Computed values

DFT-PBEsol run on α-cristobalite SiO2(101) with a single-silanol density of 4.9 nm⁻², band of the Mo-O stretch of O bonded to Mo (mixed with the Si-O stretch of O bonded to Mo and Si; the lower in wavenumber of 2 such; one mode per cell) at the reacting site after the step O-MoOCl3* + H → O-MoOCl2* + HCl (earlier: MoOCl4 binds at O-H and loses Cl as HCl), computational cell 1.6 nm² in area (remark: the product may have lower forms) finished: mean bond distance of the stretching bonds = 1.665 Å